First-principles data

Calculations on H impurity at the Ru(0001)/Ti(0001) CSL interface (areal solute density 1/1.01 nm⁻², commensurate 16:13 surface cells, θ = 13.9°, ε(Ti) = 2.2%, 2.2%) with RPBE (remark: not checked against measurements; an idealized interface, with no sites tried inside the Ti) yield a segregation energy at the most stable site, relative to an interstitial site in bulk Ru (negative = favorable segregation) of -0.95 eV.

With PBEsol, we obtain for O at the coincidence interface between Ru(0001) and β-Si3N4(0001) (area per solute 1.58 nm², supercell with 25:3 surface cells, rotation angle 30°, in-plane strains in Si3N4 of 2.6% and 2.6%) (remark: not checked against measurements; an idealized interface, with no sites tried inside the Si3N4) a segregation energy at the most stable site, relative to an interstitial site in bulk Ru (negative = favorable segregation) of -3.16 eV.